B2 cobalt aluminide
functional: DFT-PBEsol
bulk resistivity at room temperature: 3.8 micro-ohm cm
lab value: resistivity 16.6 μΩ cm

B1 zirconium carbide
functional: DFT-r2SCAN
bulk resistivity at room temperature: 18.1 micro-ohm cm
lab value: resistivity 63.4 μΩ cm (fcc)

silver
functional: DFT-r2SCAN
bulk resistivity at room temperature: 1.8 micro-ohm cm
lab value: resistivity 1.63 μΩ cm (bulk)

body-centered cubic lithium metal
functional: DFT-PBEsol
bulk resistivity at room temperature: 11.1 micro-ohm cm
lab value: resistivity 8.5 μΩ cm (273 K, ideal part, residual resistivity excluded)